Calculated properties

formula  symmetry  system  method  result
Sc3InS6  #15  temperature: 900, bands: hse06, carriers: holes, doping: 19  AMSET without the carriers' screening of phonons (r²SCAN's bands fitted to HSE06's, with spin-orbit coupling)  AMSET thermopower at 900 K for 10¹⁹ cm⁻³ hole doping 523 μV/K; AMSET power factor S²σ at optimal hole doping at 900 K 7.4 μW/(cm K²); (S²σ)_max for hole doping along the highest-PF axis (AMSET, T = 900 K) 12.1 μW/(cm K²); p-type power factor anisotropy at 900 K (AMSET, best-axis peak over worst-axis value at the same doping) 4.0; dimensionless figure of merit at 900 K, optimized over hole concentration, for an assumed phonon thermal conductivity 0.51
AlSiCN  #31  temperature: 900, bands: hse06, carriers: holes, doping: 19  AMSET without the carriers' screening of phonons (r²SCAN's bands fitted to HSE06's, with spin-orbit coupling)  AMSET thermopower at 900 K for 10¹⁹ cm⁻³ hole doping 429 μV/K; AMSET power factor S²σ at optimal hole doping at 900 K 9.4 μW/(cm K²); (S²σ)_max for hole doping along the highest-PF axis (AMSET, T = 900 K) 17.1 μW/(cm K²); p-type power factor anisotropy at 900 K (AMSET, best-axis peak over worst-axis value at the same doping) 22.1; dimensionless figure of merit at 900 K, optimized over hole concentration, for an assumed phonon thermal conductivity 0.52
InAsSe  #62  -  AMSET without the carriers' screening of phonons (r²SCAN's bands fitted to HSE06's, with spin-orbit coupling)  AMSET thermopower at 900 K for 10¹⁹ cm⁻³ hole doping 482 μV/K; intrinsic hole–polar-phonon scattering rate at 900 K 176.2 per ps; fraction of hole scattering due to polar phonons in the pure crystal at 900 K 76 %; electrical conductivity σ computed with AMSET for 10¹⁹ cm⁻³ hole doping at 900 K 13 S/cm
Bi2OS2  #129  temperature: 900, bands: hse06, carriers: holes, doping: 19  AMSET without the carriers' screening of phonons (r²SCAN's bands fitted to HSE06's, with spin-orbit coupling)  AMSET thermopower at 900 K for 10¹⁹ cm⁻³ hole doping 305 μV/K; AMSET power factor S²σ at optimal hole doping at 900 K 16.4 μW/(cm K²); (S²σ)_max for hole doping along the highest-PF axis (AMSET, T = 900 K) 24.5 μW/(cm K²); p-type power factor anisotropy at 900 K (AMSET, best-axis peak over worst-axis value at the same doping) 275.8; dimensionless figure of merit at 900 K, optimized over hole concentration, for an assumed phonon thermal conductivity 0.96
Ag2MgSiTe4  I-4  temperature: 900, bands: hse06, carriers: holes, doping: 19  AMSET without the carriers' screening of phonons (r²SCAN's bands fitted to HSE06's, with spin-orbit coupling)  AMSET thermopower at 900 K for 10¹⁹ cm⁻³ hole doping 463 μV/K; AMSET power factor S²σ at optimal hole doping at 900 K 13.7 μW/(cm K²); (S²σ)_max for hole doping along the highest-PF axis (AMSET, T = 900 K) 15.3 μW/(cm K²); p-type power factor anisotropy at 900 K (AMSET, best-axis peak over worst-axis value at the same doping) 1.2; dimensionless figure of merit at 900 K, optimized over hole concentration, for an assumed phonon thermal conductivity 0.86
Zn3Te2Se  #44  temperature: 900, bands: hse06, carriers: holes, doping: 19  AMSET without the carriers' screening of phonons (r²SCAN's bands fitted to HSE06's, with spin-orbit coupling)  AMSET thermopower at 900 K for 10¹⁹ cm⁻³ hole doping 425 μV/K; AMSET power factor S²σ at optimal hole doping at 900 K 17.1 μW/(cm K²); (S²σ)_max for hole doping along the highest-PF axis (AMSET, T = 900 K) 22.9 μW/(cm K²); p-type power factor anisotropy at 900 K (AMSET, best-axis peak over worst-axis value at the same doping) 1.8; dimensionless figure of merit at 900 K, optimized over hole concentration, for an assumed phonon thermal conductivity 0.82
TlIn5S7  #11  temperature: 900, bands: hse06, carriers: holes, doping: 19  AMSET without the carriers' screening of phonons (r²SCAN's bands fitted to HSE06's, with spin-orbit coupling)  AMSET thermopower at 900 K for 10¹⁹ cm⁻³ hole doping 344 μV/K; AMSET power factor S²σ at optimal hole doping at 900 K 1.8 μW/(cm K²); (S²σ)_max for hole doping along the highest-PF axis (AMSET, T = 900 K) 3.5 μW/(cm K²); p-type power factor anisotropy at 900 K (AMSET, best-axis peak over worst-axis value at the same doping) 5.8; dimensionless figure of merit at 900 K, optimized over hole concentration, for an assumed phonon thermal conductivity 0.15
cubic boron monoarsenide  #216  -  AMSET without the carriers' screening of phonons (r²SCAN's bands fitted to HSE06's, with spin-orbit coupling)  AMSET thermopower at 900 K for 10¹⁹ cm⁻³ hole doping 448 μV/K; intrinsic hole–polar-phonon scattering rate at 900 K 1.4 per ps; fraction of hole scattering due to polar phonons in the pure crystal at 900 K 31 %